DFT results

According to r2SCAN meta-GGA, a H interstitial defect in molybdenite (molybdenum disulfide) (P6_3/mmc) (2H, expt. lattice, -1 charge state) (remark: such values missed their lab check, which had only other elements) has a S 2p initial-state CLS (binding-energy scale, perfect-crystal reference) of one atom at a distance of 1.4 Å from the defect centre of -0.09 eV, a S 2p core-electron binding energy shift ΔCEBE referenced to defect-free bulk (initial-state model, mean of 2 atoms at a distance of 2.4 Å from the defect centre) of -0.29 eV, a S 2p core-electron binding energy shift ΔCEBE referenced to defect-free bulk (initial-state model, mean of 2 atoms at a distance of 2.6 Å from the defect centre) of -0.15 eV, a Mo 3d core-electron binding energy shift ΔCEBE referenced to defect-free bulk (initial-state model, mean of 2 atoms at a distance of 3.0 Å from the defect centre) of -0.46 eV, a S 2p initial-state CLS (binding-energy scale, perfect-crystal reference) of one atom at a distance of 3.1 Å from the defect centre of -0.14 eV and a Mo 3d initial-state CLS (binding-energy scale, perfect-crystal reference) of one atom at a distance of 3.5 Å from the defect centre of -0.32 eV.